crystal, symmetry, case, theory, WF [eV]
Ca2Pd3Sb2 (100) surface, "C2/m, no. 12", 5.0 Å thick, r2SCAN meta-GGA, 3.73
Bi3Sb2Te2, C2/m, "(100) surface, 7.2 Å film", DFT (PBEsol), 3.92
Ca2Pd2Au3 (001) surface, "C2/m, no. 12", 19.2 Å thick, r2SCAN+SOC, 4.37
SrPtGa3 (100) surface, "Cmcm, no. 63", 9.4 Å thick, r2SCAN meta-GGA, 3.87